Calculated properties

| Crystal | Symmetry | System | Method | Remark | Eigenvalue of A(²⁹Si) closest to zero [MHz] | ²⁹Si hyperfine parameter A$_{2}$ (principal values ordered by magnitude) [MHz] | ²⁹Si HF tensor principal value A$_{ii}$ (largest in magnitude) [MHz] |
|---|---|---|---|---|---|---|---|
| diamond cubic Si | Fd-3m | interstitial C, charge +1, spin 1/2, about C2v symmetry, nucleus: Si with 4 Si at 2.35 to 2.36 Å, 7.02 Å from the atom with the most spin, mean of 4 alike | DFT-HSE06 | the isotropic part lacks core polarization | -2.77 | -2.95 | -4.77 |